formula, symmetry, system, method, remark, result
alpha-titanium, "P63/mmc, No. 194", "vacancy-assisted diffusion of substitutional ruthenium on titanium sites, path: the lowest for long-range travel", DFT (r2SCAN), -, migration barrier 0.73 eV
polar orthorhombic (Pca21) HfO2 with In on 12.5% of the cation sites and compensating vacancies on 3.12% of the O sites, -, "zero stress, one Hf28In4O62 SQS supercell, coherent switching path through the t-phase", DFT (PBEsol), "the same calculation in r2SCAN+rVV10 missed its lab check; the tetragonal structure is no minimum here, so the path may pass by others; real films switch at far lower fields", intrinsic coercive field from the path's steepest slope (forward) 14.0 MV/cm; intrinsic coercive field from the path's steepest slope (backward) 7.6 MV/cm
Mo at the Ru(0001)/TiN(111) coincidence interface with N-terminated TiN, -, "one solute atom per 1.01 nm², with TiN strained 0.3% and 0.3% to fit a 16:13 surface-cell match at 13.9° rotation", RPBE, "the same calculation in r2SCAN missed its lab check; an idealized interface, with no sites tried inside the TiN", Rice-Wang change in the work of separation per solute atom (negative if embrittling) (solute on the Ru fracture surface) 0.58 eV
gas-phase EI fragmentation pathway RuO2Br + e⁻ → RuOBr + O⁺ + 2e⁻, -, -, PBE0-D3(BJ)//ωB97X-D3(BJ), not checked against measurements; a ground state's spin is unsure, thermochemical threshold energy at 0 K 18.56 eV
"Mo(NtBu)2(NMe2)2 adsorbed on W(110), with half a layer of O in threefold hollows (2×1)", -, "coverage 0.59 per nm², intact", vdW-DF2, not checked against measurements, adsorption energy (negative if bound) -1.16 eV
"fluorinated bixbyite In2O3(111), with 3.4 F per nm²", -, "reaction In* + 3 F* + 2 C2H6(g) → In vacancy + InF(C2H5)2(g) + 2 HF(g) at a top In atom (originally bonded to 3 O and 3 F), 1.78 nm² cell", RPBE//r2SCAN+rVV10, r2SCAN+rVV10 missed its lab check on which materials etch, overall reaction energy per atom removed 5.36 eV
short-circuited Pd(001)/PbTiO3(001)/Pd(001) capacitor with a tetragonal P4mm film, -, "16 cation planes thick, ending in TiO2 below and PbO above, fcc Pd strained to fit the film, abrupt single-domain model, polarized toward the top interface", PBEsol on r2SCAN+rVV10 geometries, not checked against measurements, out-of-plane electric field in the film (negative if it opposes the polarization) -1.4 MV/cm
the reaction MoO2Br2* → MoO2Br* + Br* on Si-terminated hexagonal MoSi2(10-11), -, -, rev-vdW-DF2, this method puts whole depositions too far uphill; the surface itself rearranges, reaction energy (each species adsorbed separately) -0.52 eV
the reaction CCHCHCHCHC* + O* → CCHCHCCHC* + OH* on Rh(111), -, -, harmonic transition-state theory on rev-vdW-DF2, this method missed its lab check on barriers, "log10 of the forward rate constant in s⁻¹ (200 °C, per site at unit coverages) 0.7; log10 of the forward rate constant in s⁻¹ (300 °C, per site at unit coverages) 3.0; log10 of the forward rate constant in s⁻¹ (400 °C, per site at unit coverages) 4.6; log10 of the backward rate constant in s⁻¹ (300 °C, per site at unit coverages) 5.8"
(2×1)-reconstructed Si0.5Ge0.5(100) with each dimer atom capped by a single H, -, "surface Si atom (bonded to H and 2 Ge, and to O of the adsorbate; 0.6 Å above the adsorbate-free surface's top heavy atom) beside reacted O2 (inserted into a surface Si-Si bond), at a coverage of 0.82/nm²", r2SCAN+rVV10, one random arrangement of the alloy; other products may be lower, bond length Si-H 1.49 Å; shortest bond length Si-Ge 2.41 Å; longest bond length Si-Ge 2.42 Å; bond length Si-O (to the adsorbate) 1.68 Å
the reaction HI* + O* → OH* + I* on Al-terminated Al3Ti(110), -, -, optB88-vdW//rev-vdW-DF2, the same calculation in rev-vdW-DF2 missed its lab check; the top lies below the separated reactants or products, activation barrier from the separately adsorbed reactants -0.01 eV
amorphous indium zinc oxide (In:Zn = 5:1 in atomic ratio) with interstitial oxygen, -, "charge -1, with O bonded to Zn at 2.11 Å, In at 2.24 Å, In at 2.24 Å, In at 2.38 Å", DFT (r2SCAN), a learned potential made the glass, Bader charge of that O -1.05 e
Si in place of one Zr atom 1.1 Å below the Si-terminated ZrSi2(021) surface, -, axes c < a < b, rev-vdW-DF2, "this method missed its lab check on pure metals; reference state: metastable, as a structure with a displaced host atom lies lower", "segregation energy (from the like site 4.6 Å deep, negative if this site is favored) -1.26 eV"
pre-reactive complex in the gas-phase insertion reaction of NbBr5 with SiF2 to give Nb(SiBrF2)Br4, -, S = 0, PBE0-D3(BJ)//ωB97X-D3(BJ), not checked against measurements, enthalpy at 298 K relative to the separated reactants -35.9 kJ/mol
reaction Ni(CH2CHCH2)(Cp)* → Ni(Cp)* + CH2CHCH2* on Al/Ni-terminated NiAl(110), -, -, optB88-vdW//rev-vdW-DF2, the same calculation in rev-vdW-DF2 missed its lab check; DFT didn't follow the whole path, activation barrier from the adsorbed reactant 1.30 eV; energy of the transition state relative to the gas-phase reactant 0.61 eV
InGaZnO4 in a low-density amorphous state at 5.53 g/cm³, -, metal with a share of the trapped electrons at an O vacancy (charge 0), LAK on r2SCAN geometries, such values missed their lab check; a learned potential made the glass; some sites may ionize in a larger cell; some sites include a lasting rearrangement of the glass, size of the quadrupole coupling C_Q of ⁷¹Ga (mean over 22 sites where that is Ga) 17.4 MHz; size of the quadrupole coupling C_Q of ⁷¹Ga (lowest of 22 sites where that is Ga) 4.1 MHz; size of the quadrupole coupling C_Q of ⁷¹Ga (highest of 22 sites where that is Ga) 28.0 MHz; scatter (1σ) of the size of the quadrupole coupling C_Q of ⁷¹Ga (over 22 sites where that is Ga) 6.1 MHz
platinum silicide, "Pnma, No. 62", point defect N_i, DFT (r2SCAN), "not checked against measurements; the crystal distorts easily, so it may depend on the cell; a host atom left its site as it relaxed", "formation energy relative to that of N's most stable site (extreme Pt-rich limit, where a native defect costs no energy) 1.71 eV; formation energy relative to that of N's most stable site (extreme Si-rich limit, where a native defect costs no energy) 2.27 eV; formation energy relative to that of N's most stable site (chemical potentials midway between their two extremes) 1.99 eV"
the gas-phase reaction MoO2Br2 + cyclo[OSiH2OSiH2OSiH2] → MoO2(OSiH2OSiH2OSiH2Br)Br, -, second reactant: a molecular model of a siloxane ring of three Si; surface modeled: silica, transition-state theory with Eckart tunneling on PW6B95-D3(BJ)//ωB97X-D3(BJ), not checked against measurements, "log10 of the rate constant in cm³ molecule⁻¹ s⁻¹ (100 °C, high-pressure limit) -27.4; log10 of the rate constant in cm³ molecule⁻¹ s⁻¹ (200 °C, high-pressure limit) -24.8; log10 of the rate constant in cm³ molecule⁻¹ s⁻¹ (300 °C, high-pressure limit) -23.1; log10 of the rate constant in cm³ molecule⁻¹ s⁻¹ (400 °C, high-pressure limit) -21.8"
SiHOCH(CH2N(CH3)2)(CH3) adsorbed on the Ni(111) surface, -, -, rev-vdW-DF2, this method missed its lab check, "formation energy (against CH4(g), NH3(g), H2O(g), SiH4(g) and H2(g)) 1.66 eV"
reaction Ru(Me-amd)(CO)2* → Ru(Me-amd)(CO)* + CO* on Ru/Si-terminated CsCl-type RuSi(110), -, "Me-amd: N,N'-dimethylacetamidinate", optB88-vdW//rev-vdW-DF2, this method puts whole depositions too far uphill, reaction energy (each species adsorbed separately) -0.08 eV
zinc(II) selenide, "F-43m, No. 216", "bromine replacing selenium at the intrinsic stacking fault on the (111) plane, q = +1", DFT (r2SCAN), not checked against measurements, "segregation energy (on the site nearest the fault plane, negative if bound, from the side of the polar fault on which the guest's energy is lower) -0.011 eV; segregation energy (on the lowest site near the fault, negative if bound, from the side of the polar fault on which the guest's energy is lower) -0.013 eV"
Σ57 (558)[1-10] symmetric tilt grain boundary in bcc Ta, -, -, PBEsol+SOC + Landauer transport, the same calculation in r2SCAN missed its lab check; may depend on the cell's size, specific resistance 0.563 fΩ m²; mean electron reflection probability 49.8 %; Landauer conductance per area 0.8835 ×10¹⁵ S/m²
a-In–Ga–Zn–O with cation ratio In:Ga:Zn = 3:1:2, -, "O atom (bonded to 2 Ga and 1 Zn at 1.83 to 1.94 Å) (the higher in coupling of 2 such), no defects, quench #4", DFT (r2SCAN), such values missed their lab check; a learned potential made the glass, quadrupole coupling C_Q of ¹⁷O 5.62 MHz; field-gradient asymmetry η 0.34
a-In–Ga–Zn–O with cation ratio In:Ga:Zn = 1:3:2, -, "O atom (bonded to 1 Ga and 3 Zn; to 1 Ga and 2 Zn without the defect; 2.72 Å from the defect) at interstitial H (charge -1; as H on metal; nearest metals Ga at 1.6 Å, Zn at 2.0 Å, Ga at 2.6 Å, Ga at 2.9 Å and Ga at 3.0 Å)", DFT (r2SCAN), "not checked against measurements; a learned potential made the glass; usually not the lowest form at this charge; without the cell's charged background, about 0.2 eV higher per unit of positive charge; with the core hole its sign may differ", initial-state O 1s binding-energy shift (relative to its element's mean in the defect-free film) -0.62 eV; initial-state O 1s binding-energy shift (relative to the same atom without the defect) -0.34 eV
an extra Cu atom in amorphous W36Si14N50, -, "relaxed from the largest voids, mean over sites", DFT (r2SCAN), a learned potential made the glass, Bader charge of Cu (at rest) 0.52 e; Bader volume of Cu (at rest) 13.1 Å³; magnetic moment of Cu (at rest) 0.0 μB; distance from Cu to its nearest atom (at rest) 1.97 Å
gas-phase reaction Si3H8 → SiH3SiSiH3 + H2, -, -, ωB97M(2)//PBE0-D3(BJ), not checked against measurements, reaction enthalpy at 298 K 229.3 kJ/mol
the gas-phase dissociative electron attachment e⁻ + As(tBu) → As + tBu⁻, -, -, ωB97M-V//ωB97X-D3(BJ), not checked against measurements, thermochemical threshold energy at 0 K 2.20 eV
[WF5(H2O)] in aqueous solution, -, "octahedral coordination, spin doublet", ωB97M-V/SMD//B3LYP-D4 with no outer waters, -, intrinsic atomic orbital charge on W 2.27 e; mean intrinsic atomic orbital charge per F ligand -0.51 e; intrinsic atomic orbital charge on the water ligand 0.28 e; intrinsic atomic orbital charge on the most positive H 0.470 e; spin population on W 0.86
wurtzite AlN doped with 8.33% B on the cation sites, -, "+2% biaxially strained (0001) film, disorder represented by a single Al44B4N48 SQS, concerted polarization flip through the flat-layered hexagonal structure", r2SCAN+rVV10, -, spontaneous polarization (half the charge switched along c) 129.7 μC/cm²; mean travel of the anions relative to the cations 1.098 Å; effective charge of an anion over its travel -3.02 e
"aqueous conversion of [Sn(C6H5N3)(H2O)3]²⁺ (distorted seesaw, singlet, ligand bound by 1 ring N, protonated at ring N) to [Sn(C6H5N3)(H2O)4]²⁺ (square pyramidal, singlet, ligand bound by 1 ring N, protonated at ring N)", -, "balanced by liquid water; ligand, in any protonation state: benzotriazole", ωB97M-V/SMD//B3LYP-D4 with no outer waters, not checked against measurements, standard Gibbs energy change at 25 °C 13.4 kJ/mol
clean Cu(111), -, "RuO4 adsorbed on a full inhibitor layer of diethyl sulfide (bound by Et2S → C4H9S* + ½ H2; 2.7 per nm²), less one molecule per cell,, 1.48 nm² supercell, gas pressure 10 Pa", transition-state theory on r2SCAN+rVV10, not checked against measurements; with estimated vibrations, "log10 of the equilibrium fractional coverage by the intact molecule, ignoring reactions (250 °C) 0.0"
the aqueous cleavage of the Ga-P bond of GaCl2(H2O)-PH2 (a cluster model of GaP) by water, -, "3 further explicit waters, in pure water, hydrolysis", ωB97M-V/SMD//B3LYP-D4, this method missed its lab check; includes the metal's uptake of water; the metal may hold too few waters, electronic energy of the reactant complex relative to the separated reactants -52.9 kJ/mol; electronic energy of the first transition state relative to the separated reactants (H transfer) 17.3 kJ/mol; electronic energy of the intermediate relative to the separated reactants (with the bond whole and no new group other than water on the metal) -33.1 kJ/mol; electronic energy of the second transition state relative to the separated reactants (Ga-P breaks) -35.0 kJ/mol; electronic energy of the product complex relative to the separated reactants -43.9 kJ/mol